Calculated properties

formula; system; functional; remark; share of the conduction band edge on Mn [%]; spin splitting of the conduction band edge (minority minus majority) [eV]
monoclinic β-Ga₂O₃ (C2/m) with 4.17% of the Ga atoms replaced by Mn (1.6×10²¹ cm⁻³); periodically repeated neutral dopants, site with 6 O neighbors and point symmetry m, r2SCAN lattice constants of the pristine host, no SOC; r2SCAN; "not checked against measurements; another form is close in energy, and other methods may prefer it"; 1.1; 0.018